- a-InGaZnO4 at a low density of 4.75 g/cm³, O atom (neighbours Ga at 1.91 Å (which has 3 O), Zn at 1.95 Å (3 O), Zn at 1.97 Å (4 O), In at 2.35 Å (5 O); 2.85 Å from the defect) at an O vacancy (charge +1; the missing O was bonded to 1 In, 2 Ga and 1 Zn; nearest metals Ga at 1.9 Å, Ga at 2.1 Å, In at 2.3 Å, Zn at 2.5 Å and Ga at 2.9 Å): r2SCAN meta-GGA (remark: not checked against measurements; a learned potential made the glass; this form is never the stable one in HSE06) isotropic ¹⁷O hyperfine coupling -96.0 MHz, principal ¹⁷O hyperfine value (smallest in size) -89.0 MHz, principal ¹⁷O hyperfine value (middle in size) -89.0 MHz, principal ¹⁷O hyperfine value (largest in size) -111 MHz
- amorphous Ga-Zn-O with Ga:Zn = 5:1, O atom (neighbours Ga at 1.89 Å (which has 3 O), Ga at 1.96 Å (4 O), Ga at 2.06 Å (4 O), Zn at 2.19 Å (5 O); 5.29 Å from the defect) at an O vacancy holding one H (charge 0; as H on metal; the missing O was bonded to 2 Ga and 2 Zn; nearest metals Zn at 1.8 Å, Ga at 1.9 Å, Zn at 2.2 Å, Ga at 2.3 Å and Ga at 3.2 Å): LAK on r2SCAN geometries (remark: not checked against measurements; a learned potential made the glass; this form is never the stable one in HSE06) isotropic ¹⁷O hyperfine coupling -53.5 MHz, principal ¹⁷O hyperfine value (smallest in size) -40.7 MHz, principal ¹⁷O hyperfine value (middle in size) -40.9 MHz, principal ¹⁷O hyperfine value (largest in size) -79.0 MHz